First-principles data

At the rev-vdW-DF2//r2SCAN+rVV10 level, tetraisopropoxohafnium adsorbed on a full inhibitor layer of acetylacetone (enol) (bound by Hacac + NH2* → C5H7O2* + NH3; 3.4 per nm²), less one molecule per cell, on a-Si3N4 with 4.3 NH2/nm² and 4.3 NH/nm² (1.16 nm² periodic slab model) (remark: not checked against measurements; crowded by its periodic images; one patch of a glass that a learned potential made; the slab has a lower form) shows a molecular adsorption energy (negative if bound) of -1.13 eV.
At the transition-state theory on ωB97M-V//r2SCAN+rVV10 level, the reaction O-H* + HfCpCl3 → O-Hf(C5H5)Cl2* + HCl (HfCpCl3 = trichloro(cyclopentadienyl)hafnium) on amorphous Al2O3 surface with an OH density of 7.2 nm⁻² (1.11 nm² supercell, gas pressure 10 Pa) (remark: not checked against measurements; one patch of a glass that a learned potential made; other bonds change too; the slab has a lower form; with estimated vibrations) shows a Arrhenius activation energy of desorption of the gaseous product (250 °C) of 0.45 eV and a log10 of the rate constant of desorption of the gaseous product in s⁻¹ (250 °C) of 11.0.
At the transition-state theory on r2SCAN+rVV10 (no better than guessing on published processes) level, the initial uptake of HfCl4 after the inhibitor HCOOH (100 Pa; a full layer wherever it stays) on bare W(110) versus amorphous Si3N4 with surface densities of 4.3 nm⁻² NH2 and 4.3 nm⁻² NH (precursor gas at 10 Pa) (remark: this method missed its lab check on sticking probabilities; first steps on ideal surfaces, not a film's selectivity; one patch of a glass that a learned potential made; the slab has a lower form; this approach missed its lab check on selectivity; uptake on Si3N4 may be too high; uptake on W(110) may be too high) shows a log10 of the uptake rate on W(110) over that on Si3N4 (150 °C) of 0.0.
At the optB88-vdW//rev-vdW-DF2 level, NH2 adsorbed on Mo(110) precovered with 1.1 PhEt per nm² (1.75 nm² cell, PhEt: ethylbenzene) (remark: the same calculation in rev-vdW-DF2 missed its lab check on clean surfaces; the clean surface's cell may differ in width) shows a change in adsorption energy from the clean surface (positive if weaker) of 0.06 eV.
At the HISS level, a regular Si-O bond near the interface of SiO2 on Si(001) (0.7 Å into the amorphous SiO2 from interface 1, total charge 0, reaction: among the atoms of Si-O + H2O, a step that breaks O-H and forms Si-O and O-H) (remark: one path at one site in one model; the reactants have a lower arrangement; not checked against measurements) shows a reaction energy (final less initial state) of 0.83 eV.
According to r2SCAN+rVV10, AlMe2Cl adsorbed on hydroxylated monoclinic HfO2(-111), with 2.3 terminal OH and 2.3 bridging OH per nm² (molecular adsorption, coverage 0.76 nm⁻²) (remark: not checked against measurements; counts from the monomer, though the vapour can be largely dimers) has an adsorption energy (negative if bound) of -2.45 eV.
At the ωB97X-D3(BJ) level, the reactant complex of the gas-phase reaction HfCpCl3 + Si(OCH3)(OSiH3)3 → Hf(CH3O)Cl3 + Si(OSiH3)3(cyclo[CHCHCHCHCH]) (singlet; second reactant: a molecular model of a methoxy group; surface modeled: silica) shows a Si-C distance (bond that the reaction forms) of 3.45 Å and a Si-C Mayer bond order (bond that the reaction forms) of 0.00.
At the r2SCAN+rVV10 level, Co_3/(2×2)-O/Ru(0001) (θ_O = 0.25 ML, O at hcp sites) (most stable isomer not lying flat on the surface) (remark: the slab's magnetism may be an artefact) shows a shortest Co-Co distance within the cluster of 2.26 Å, a shortest distance to a surface O atom of 1.97 Å, a net Bader charge on the cluster of 0.76 e, a net Hirshfeld spin moment on the cluster of 6.5 μB and an adhesion energy against the free cluster frozen in this shape (positive if bound) of 5.90 eV.
According to r2SCAN+rVV10, the reaction O-WF5* + H2O2 → O-WF4(OOH)* + HF (co-reactant's ligand exchange; following O-H* + WF6 → O-WF5* + HF; the grafted W is bonded to one O of the surface) on α-cristobalite SiO2(101) surface with a single-silanol density of 4.9 nm⁻² (1.63 nm² simulation cell) has a lower bound on the transition state's imaginary frequency of 100 cm-1.
At the r²SCAN level, an In atom (bonded to 5 O; 2.72 Å from the defect) at an O vacancy holding one H (charge +1; as H on metal; the missing O was bonded to 2 In and 1 Ga; nearest metals Ga at 1.9 Å, In at 2.1 Å, In at 2.7 Å, In at 3.5 Å and In at 3.6 Å) in amorphous InGaZnO4 (remark: not checked against measurements; a learned potential made the glass; without the cell's charged background, about 0.2 eV higher per unit of positive charge; with the core hole its sign may differ) shows an initial-state In 1s binding-energy shift (relative to its element's mean in the defect-free film) of 0.27 eV and an initial-state In 1s binding-energy shift (relative to the same atom without the defect) of 0.36 eV.
According to PBE0-D3(BJ), the gas-phase reaction WF5(NCO) → WF5 + NCO has a W-N distance to the leaving ligand in the reactant of 1.921 Å, a total Wiberg-Mayer bond order to the leaving ligand of 0.92, a relaxed force constant of the bond that breaks of 423 N/m, a Bader charge on the leaving ligand in the reactant of -0.46 e and an electronic dissociation energy to unrelaxed fragments of 480 kJ/mol.
According to HISS, O-vacancy defect near the interface between Al2O3 and GaN(0001) (a-Al2O3/GaN(000-1) N-face, interface 2, 1.7 Å into the a-Al2O3, site bonded to 3 Al, EF = E_VBM(GaN), O2 molecule reference) (remark: one site in one model; not checked against measurements) has a formation energy (charge +1) of 4.17 eV.